First-principles data

r2SCAN gives the P vacancy-F complex in the near-interface region of coherent In₀.₅Ga₀.₅As on (001) InP (z = 2.3 Å into InP, with z = 0 at interface 1) (remark: one site in one model; not checked against measurements) a binding energy (positive if bound) relative to interstitial F 6.4 Å into the InP (Fermi level at the VBM of In0.5Ga0.5As) of 1.56 eV.